Calculated properties

When a (11-20)-oriented surface of La1 Ni1 Sb1 (P63/mmc, hexagonal) (4.4 Å thick film) is calculated with DFT-PBEsol, the ionization potential is 3.79 eV.
When the (101) surface of Zr2N2O (I4/mmm) (11.3 Å film) is calculated with r²SCAN+D3(BJ)-ATM, the ionization potential is 5.06 eV.
When a (001)-oriented surface of ordered Ga0.5Al0.5P (P2/m, monoclinic) (19.4 Å thick film) is calculated with DFT (LDA), the ionization potential is 4.85 eV.
When the (11-20) surface of SrCaZn2Si2 (P-3m1) (8.4 Å film) is calculated with DFT-HSE06, the ionization potential is 3.75 eV.
We ran DFT-PBEsol on a (11-20)-oriented surface of Ba1 Pd2 Sb2 Zr1 (P-3m1, trigonal) (4.6 Å thick film) and found that its ionization potential is 3.99 eV.
We ran HSEsol on a (100)-oriented surface of ordered In0.8Ga0.2N (Imm2, orthorhombic) (3.4 Å thick film) and found that its ionization potential is 5.92 eV.
When a nanosheet of Ge1 Te1 (R-3m, rhombohedral) (1-layer) is calculated with MS1, the ionization potential is 4.39 eV.
When a (010)-oriented surface of C1 N1 Na1 S1 (Pnma, orthorhombic) (10.0 Å thick film) is calculated with DFT-HSE06, the ionization potential is 6.51 eV.
When a nanosheet of S3 Se5 Sn3 Ti1 (Pm, monoclinic) (1-layer) is calculated with rVV10 (remark: doubtful), the ionization potential is 6.20 eV.
When a (110)-oriented surface of Br4 Ca1 Li2 (C2/m, monoclinic) (8.1 Å thick film) is calculated with DFT-PBEsol, the ionization potential is 7.06 eV.
We ran r²SCAN-L on a nanosheet of I1 Sc1 Te1 (P3m1, trigonal) (2L) (remark: doubtful) and found that its ionization potential is 4.47 eV.
When a (110)-oriented surface of Lu1 S3 Y1 (Cmcm, orthorhombic) (7.1 Å thick film) is calculated with DFT-PBEsol, the ionization potential is 5.38 eV.
When the (110) surface of Fr3IrF6 (Fm-3m) (6.8 Å film) is calculated with DFT-HSE06 (remark: doubtful: the cells may differ in a second way, such as a distortion that only some of them made, so their differences needn't come from the stated change), the ionization potential is 4.27 eV.
We ran DFT (LDA) on a neutral Se vacancy (next to 1 Sn and 2 Ti) in a sheet of ZrTi2SnSe8 (24-atom cell) (remark: doubtful) and found that its ionization potential is 5.97 eV.
We ran DFT-r2SCAN on a (010)-oriented surface of ordered In0.2Al0.8As0.6Sb0.4 (Cm, monoclinic) (6.3 Å thick film) and found that its ionization potential is 5.39 eV.
We ran WC on the (001) surface of Ba2SnTe3 (C2/c) (18.1 Å film) and found that its ionization potential is 3.75 eV.
When a (010)-oriented surface of Ag1 Cs1 S3 (C2/c, monoclinic) (12.9 Å thick film) is calculated with DFT-PBEsol, the ionization potential is 4.86 eV.
We ran r²SCAN+D3(BJ)-ATM on a sheet of Mo2S3Se (Pmc21) (2 layers) (remark: doubtful) and found that its ionization potential is 5.94 eV.
We ran DFT-PBEsol on a (010)-oriented surface of Ag1 Ba1 Sb1 Se3 (P21/m, monoclinic) (6.3 Å thick film) and found that its ionization potential is 4.44 eV.
We ran HSE06+D3 on a nanosheet of Cl2 P1 Rh1 (P3m1, trigonal) (3L) (remark: doubtful) and found that its ionization potential is 7.78 eV.
When a (100)-oriented surface of Cs2 F4 V1 (I4/mmm, tetragonal) (8.5 Å thick film) is calculated with HSE03 (remark: not the ground state), the ionization potential is 2.44 eV.
We ran TPSS on a (010)-oriented surface of Al2 In1 Sb3 (Imm2, orthorhombic) (13.3 Å thick film) and found that its ionization potential is 4.74 eV.
When the (010) surface of Pb2CdSeTe2 (Imm2) (9.3 Å film) is calculated with HISS+SOC (remark: doubtful: this k-mesh is coarse for a metal), the ionization potential is 4.80 eV.
When a (101)-oriented surface of O2 Tb2 Te1 (I4/mmm, tetragonal) (3.7 Å thick film) is calculated with HSE03 (remark: doubtful: this k-mesh is coarse for a metal), the ionization potential is 3.72 eV.
When a (100)-oriented surface of Se2 Te1 Y2 (Immm, orthorhombic) (8.4 Å thick film) is calculated with DFT-HSE06, the ionization potential is 5.03 eV.
We ran optPBE-vdW on a (10-10)-oriented surface of Br3 Ni1 Rb1 (P63/mmc, hexagonal) (12.5 Å thick film) (remark: not the ground state) and found that its ionization potential is 5.11 eV.
When a (100)-oriented surface of Ge1 Hg1 Se1 (Pmn21, orthorhombic) (11.6 Å thick film) is calculated with HLE17, the ionization potential is 5.72 eV.
When a neutral vacancy on the sulfur sublattice (VS) in a sheet of Al1 Cl1 S1 (36 atoms per supercell) is calculated with DFT (LDA) (remark: doubtful), the ionization potential is 7.53 eV.
When a (010)-oriented surface of F2 Mn1 O1 (P21/c, monoclinic) (7.4 Å thick film) is calculated with DFT-r2SCAN, the ionization potential is 6.33 eV.
We ran DFT-r2SCAN on a (10-10)-oriented surface of Ge1 Na1 Sb1 (P63mc, hexagonal) (3.5 Å thick film) and found that its ionization potential is 4.71 eV.
We ran N12 on a (100)-oriented surface of ordered Cd0.6Zn0.4S0.6Te0.4 (I-4m2, tetragonal) (4.2 Å thick film) and found that its ionization potential is 4.96 eV.
We ran DFT-PBEsol on the (11-20) surface of CuGeAsS (R3m) (3.8 Å film) and found that its ionization potential is 5.29 eV.